Calculated properties

Task: estimate the ωB97M-V//ωB97X-D3(BJ) result for the vapor-phase ligand metathesis of WOF4 with SiH2Cl2 giving WH(O)F3 and SiHCl2F (remark: not checked against measurements).
Answer: ΔH_r(T = 298 K) -14.2 kJ/mol, reaction Gibbs energy Δ_rG at 100 °C and 1 bar -21.7 kJ/mol, reaction Gibbs energy Δ_rG at 200 °C and 1 bar -23.8 kJ/mol, reaction Gibbs energy Δ_rG at 300 °C and 1 bar -25.9 kJ/mol and reaction Gibbs energy Δ_rG at 400 °C and 1 bar -28.0 kJ/mol

Q: What does r2SCAN-D4//ωB97X-D3(BJ) give for the gas-phase protolysis Sb(N(CH3)2)3 + N2H4 → Sb(N(CH3)2)2(NH2NH) + HN(CH3)2?
A: The ΔH_r(T = 298 K) is -0.8 kJ/mol.

Task: estimate the PW6B95-D3(BJ)//ωB97X-D3(BJ) result for the gas-phase addition of CH4 to iridium mono(acetylacetonate) affording IrH(acac)(CH3) (acac: acetylacetonate) (remark: the same calculation in ωB97M-V missed its lab check on transition metals' reaction enthalpies).
Answer: ΔH_r(T = 298 K) -130.6 kJ/mol

Q: What does PW6B95-D3(BJ)//ωB97X-D3(BJ) give for the gas-phase reaction Hf(CH3O)4 + CH3SH → Hf(CH3O)3(CH3S) + CH3OH (remark: the same calculation in ωB97M-V missed its lab check on transition metals' reaction enthalpies)?
A: The ΔH_r(T = 298 K) is 45.2 kJ/mol.

Task: estimate the r2SCAN-D4//ωB97X-D3(BJ) result for the gas-phase oxidative addition Ir(EtCp)(CO) + SiH2Cl2 → IrH(SiHCl2)(EtCp)(CO) (remark: the same calculation in ωB97M-V missed its lab check on transition metals' reaction enthalpies; strong spin-orbit coupling is left out).
Answer: ΔH_r(T = 298 K) -316.3 kJ/mol

Q: What does PW6B95-D3(BJ)//ωB97X-D3(BJ) give for the vapor-phase ligand metathesis of VOCl3 with Al(C2H5)3 giving VO(C2H5)Cl2 and Al(C2H5)2Cl (remark: not checked against measurements)?
A: The ΔH_r(T = 298 K) is -73.0 kJ/mol.

Task: estimate the r2SCAN-D4//ωB97X-D3(BJ) result for the gas-phase protolysis TaH3Cp2 + HBr → TaH3CpBr + CpH (remark: the same calculation in ωB97M-V missed its lab check on transition metals' reaction enthalpies).
Answer: ΔH_r(T = 298 K) 59.8 kJ/mol

Q: What does CCSD(T)//ωB97X-D3(BJ) give for the gas-phase addition of HBr to OsO4 to form OsO3(OH)Br (remark: not checked against measurements)?
A: The ΔH_r(T = 298 K) is 41.4 kJ/mol.

Q: What does PBE0-D3(BJ)//ωB97X-D3(BJ) give for the gas-phase reaction BCl2OH + H2O → BCl(OH)2 + HCl?
A: The ΔH_r(T = 298 K) is -47.8 kJ/mol.

Q: What does PW6B95-D3(BJ)//ωB97X-D3(BJ) give for the gas-phase reaction Ga(CH3)2I + HI → Ga(CH3)I2 + CH4?
A: The ΔH_r(T = 298 K) is -142.6 kJ/mol.

Q: What does ωB97M-V//ωB97X-D3(BJ) give for the gas-phase protolysis MoO2(acac)2 + HCl → MoO2(acac)Cl + Hacac (Hacac: acetylacetone (enol), acac: acetylacetonate) (remark: this method missed its lab check on transition metals' reaction enthalpies)?
A: The ΔH_r(T = 298 K) is 16.1 kJ/mol, the reaction Gibbs energy Δ_rG at 100 °C and 1 bar is -4.6 kJ/mol, the reaction Gibbs energy Δ_rG at 200 °C and 1 bar is -10.3 kJ/mol, the reaction Gibbs energy Δ_rG at 300 °C and 1 bar is -15.9 kJ/mol and the reaction Gibbs energy Δ_rG at 400 °C and 1 bar is -21.3 kJ/mol.

Task: estimate the CCSD(T)//ωB97X-D3(BJ) result for the abstraction reaction WCl6 + GeH3 → WCl5 + GeH3Cl in the gas phase (remark: the same calculation in ωB97M-V missed its lab check on transition metals' reaction enthalpies; strong spin-orbit coupling is left out).
Answer: ΔH_r(T = 298 K) -196.9 kJ/mol

Q: What does PBE0-D3(BJ)//ωB97X-D3(BJ) give for the gas-phase ligand exchange NiCl2 + SiH3N(CH3)2 → Ni(N(CH3)2)Cl + SiH3Cl (remark: not checked against measurements)?
A: The ΔH_r(T = 298 K) is 9.9 kJ/mol.

Task: estimate the r2SCAN-D4//ωB97X-D3(BJ) result for the gas-phase reaction HfCl3I + HI → HfCl2I2 + HCl (remark: the same calculation in ωB97M-V missed its lab check on transition metals' reaction enthalpies).
Answer: ΔH_r(T = 298 K) 18.0 kJ/mol

Task: estimate the ωB97M-V//ωB97X-D3(BJ) result for the homogeneous gas reaction in which MoCl4 oxidatively adds Cl2 to afford MoCl6 (remark: this method missed its lab check on transition metals' reaction enthalpies).
Answer: ΔH_r(T = 298 K) -0.4 kJ/mol, reaction Gibbs energy Δ_rG at 100 °C and 1 bar 66.9 kJ/mol, reaction Gibbs energy Δ_rG at 200 °C and 1 bar 84.9 kJ/mol, reaction Gibbs energy Δ_rG at 300 °C and 1 bar 102.7 kJ/mol and reaction Gibbs energy Δ_rG at 400 °C and 1 bar 120.3 kJ/mol

Task: estimate the r2SCAN-D4//ωB97X-D3(BJ) result for the gas-phase ligand exchange MoOF4 + Al(C2H5)3 → MoO(C2H5)F3 + Al(C2H5)2F (remark: not checked against measurements).
Answer: ΔH_r(T = 298 K) -87.8 kJ/mol

Q: What does r2SCAN-D4//ωB97X-D3(BJ) give for the vapor-phase ligand metathesis of TaI5 with BCl3 giving TaClI4 and BCl2I (remark: not checked against measurements)?
A: The ΔH_r(T = 298 K) is 8.1 kJ/mol.

Q: What does PBE0-D3(BJ)//ωB97X-D3(BJ) give for the gas-phase reaction SiClI3 + HI → SiI4 + HCl?
A: The ΔH_r(T = 298 K) is 8.3 kJ/mol.

Task: estimate the PW6B95-D3(BJ)//ωB97X-D3(BJ) result for the gas-phase ligand exchange Ti(N(CH3)2)2Cl2 + Si2H6 → TiH(N(CH3)2)2Cl + SiH3SiH2Cl (remark: not checked against measurements).
Answer: ΔH_r(T = 298 K) 108.6 kJ/mol

Task: estimate the PBE0-D3(BJ)//ωB97X-D3(BJ) result for the gas-phase protolysis Pt(MeCp)(CH3)(NH2)2 + NH3 → Pt(MeCp)(NH2)3 + CH4 (remark: the same calculation in ωB97M-V missed its lab check on transition metals' reaction enthalpies; a ground state's spin is unsure).
Answer: ΔH_r(T = 298 K) 31.0 kJ/mol

Q: What does PBE0-D3(BJ)//ωB97X-D3(BJ) give for the protolytic cleavage of a ligand from MoI4 by CH3CH(CH3)OH yielding Mo(CH3CH(CH3)O)I3 and HI in the gas phase (remark: the same calculation in ωB97M-V missed its lab check on transition metals' reaction enthalpies)?
A: The ΔH_r(T = 298 K) is 19.1 kJ/mol.

Q: What does r2SCAN-D4//ωB97X-D3(BJ) give for the gas-phase reaction RuF5 + CH3OH → Ru(CH3O)F4 + HF (remark: the same calculation in ωB97M-V missed its lab check on transition metals' reaction enthalpies)?
A: The ΔH_r(T = 298 K) is -69.4 kJ/mol.

Task: estimate the r2SCAN-D4//ωB97X-D3(BJ) result for the gas-phase abstraction Si(CH3)3(N(CH3)2) + Cl → Si(CH3)3(N(CH2)(CH3)) + HCl.
Answer: ΔH_r(T = 298 K) -67.5 kJ/mol

Task: estimate the PBE0-D3(BJ)//ωB97X-D3(BJ) result for the protolytic cleavage of a ligand from InCl3 by CH3CH(CH3)OH yielding In(CH3CH(CH3)O)Cl2 and HCl in the gas phase.
Answer: ΔH_r(T = 298 K) 76.0 kJ/mol

Q: What does ωB97M-V//ωB97X-D3(BJ) give for the gas-phase abstraction SiH(N(CH3)2)3 + O → SiH(N(CH2)(CH3))(N(CH3)2)2 + OH?
A: The ΔH_r(T = 298 K) is -51.2 kJ/mol, the reaction Gibbs energy Δ_rG at 100 °C and 1 bar is -64.6 kJ/mol, the reaction Gibbs energy Δ_rG at 200 °C and 1 bar is -68.6 kJ/mol, the reaction Gibbs energy Δ_rG at 300 °C and 1 bar is -72.7 kJ/mol and the reaction Gibbs energy Δ_rG at 400 °C and 1 bar is -76.9 kJ/mol.

Task: estimate the r2SCAN-D4//ωB97X-D3(BJ) result for the gas-phase ligand exchange WH3F3 + SiH4 → WH4F2 + SiH3F (remark: not checked against measurements).
Answer: ΔH_r(T = 298 K) 7.3 kJ/mol

Task: estimate the PBE0-D3(BJ)//ωB97X-D3(BJ) result for the gas-phase ligand exchange Hf(N(CH3)2)3Cp + Al(CH3)3 → Hf(N(CH3)2)2(CH3)Cp + Al(N(CH3)2)(CH3)2 (remark: not checked against measurements).
Answer: ΔH_r(T = 298 K) 1.5 kJ/mol

Q: What does r2SCAN-D4//ωB97X-D3(BJ) give for the gas-phase insertion Ru(CH3)Cp(CO)2 + SiCl2 → Ru(SiCl2CH3)Cp(CO)2 (remark: the same calculation in ωB97M-V missed its lab check on transition metals' reaction enthalpies)?
A: The ΔH_r(T = 298 K) is -315.8 kJ/mol.

Q: What does PW6B95-D3(BJ)//ωB97X-D3(BJ) give for the gas-phase protolysis Nb(CH3)3Cl2 + CH3OH → Nb(CH3O)(CH3)2Cl2 + CH4 (remark: the same calculation in ωB97M-V missed its lab check on transition metals' reaction enthalpies)?
A: The ΔH_r(T = 298 K) is -173.2 kJ/mol.

Q: What does PBE0-D3(BJ)//ωB97X-D3(BJ) give for the gas-phase abstraction Ru(dmbd)(CO)3 + Br → Ru(CH3C(CH2)C(CH2)CH2)(CO)3 + HBr (dmbd: 2,3-dimethylbutadiene) (remark: the same calculation in ωB97M-V missed its lab check on transition metals' reaction enthalpies)?
A: The ΔH_r(T = 298 K) is 18.1 kJ/mol.

Q: What does ωB97M-V//ωB97X-D3(BJ) give for the gas-phase protolysis SiH(N(CH3)2)3 + CH3OH → Si(N(CH3)2)3(OCH3) + H2?
A: The ΔH_r(T = 298 K) is -114.6 kJ/mol, the reaction Gibbs energy Δ_rG at 100 °C and 1 bar is -96.2 kJ/mol, the reaction Gibbs energy Δ_rG at 200 °C and 1 bar is -91.5 kJ/mol, the reaction Gibbs energy Δ_rG at 300 °C and 1 bar is -87.1 kJ/mol and the reaction Gibbs energy Δ_rG at 400 °C and 1 bar is -82.9 kJ/mol.

Q: What does PW6B95-D3(BJ)//ωB97X-D3(BJ) give for the gas-phase conversion of MoO2Br2 to MoO2(SiCl3)Br via silylation by Si2Cl6 with release of SiBrCl3 (remark: not checked against measurements; a species has a lower, rearranged form)?
A: The ΔH_r(T = 298 K) is 38.2 kJ/mol.